DFT-r2SCAN gives CoPd3 (space group R-3m) a calculated band-gap energy of 0.00 eV.

DFT-HSE06 gives Rb2SrRu2O7 (space group I4/mmm) a calculated band-gap energy of 1.75 eV.

DFT-r2SCAN gives Ni21V2B6 (space group Fm-3m, #225) a calculated band-gap energy of 0.00 eV.

DFT-HSE06 gives Pd5MgCeP2 (space group P4/mmm, #123) a calculated band-gap energy of 0.00 eV.

DFT-HSE06 predicts that BiCa3Sb (space group Pmmn, #59) has a calculated band-gap energy of 1.03 eV.

DFT-HSE06 gives PbRbCsS2 (space group C2/m, #12) a calculated band-gap energy of 1.58 eV.

r²SCAN+rVV10 gives CdHgSe2 (space group R3m, #160) a calculated band-gap energy of 0.00 eV.

r²SCAN+rVV10 gives C4H10N4O6 (space group P21/c) a calculated band-gap energy of 3.73 eV.